Calculated properties

crystal & space group & functional & G-modulus [GPa] & modulus of elasticity in tension [GPa] \\
\hline
Sn2OF2 & #12 & r²SCAN+rVV10 & 16 & 39 \\